According to r2SCAN+rVV10, Ba2GeSb2 in C2/m has a volume of 35 Å³ per atom.

According to r²SCAN, Sr2PdPt2 in C2/c has an electrons per atom (filled shells, Pd 4d) of 9.5, a band centre from the Fermi level (filled shells, Pd 4d) of -2.44 eV, an electrons per atom (filled shells, Pt 5d) of 9.4 and a band centre from the Fermi level (filled shells, Pt 5d) of -2.72 eV.

According to r2SCAN+U, CrSn2V3(PO4)6 in P1 has a mean Bader charge (Cr) of 2.00 e, a mean Bader charge (Sn) of 1.56 e, a mean Bader charge (V) of 2.26 e, a mean Bader charge (P) of 3.90 e and a mean Bader charge (O) of -1.47 e.

At the r2SCAN shifted to the HSE06 gap level, Sr6N3H2Br in P-3m1 shows a refractive index at 589 nm (across c) of 2.29 and a refractive index at 589 nm (along c) of 2.37.

According to r2SCAN+rVV10, CsKCdI4 in P21/m has an energy above hull of 6 meV/atom, a cohesive energy of 2.57 eV/atom, a density of 4.16 g/cm³ and a formation energy with spin-orbit coupling of -1.292 eV/atom.

At the r²SCAN level, CaAl2Si3O10·3H2O in Cc shows a nearest neighbours (H–O) of 0.96 Å, a nearest neighbours (Si–O) of 1.60 Å, a nearest neighbours (Al–O) of 1.74 Å and a nearest neighbours (Ca–O) of 2.31 Å.

At the r2SCAN+U level, BaCaVF6 in P-31c shows a magnetisation of 0.22 T.

According to r2SCAN+rVV10 shifted to the HSE06 gap, KTl2Br4 in P2/m has a calculated onset above band gap of 0.24 eV, an onset of direct absorption at 10 per μm of 0.85 eV, a direct absorption at 589 nm of 0.010 per μm and an efficiency of an ideal solar cell 0.5 μm thick by direct absorption of 6.8 %.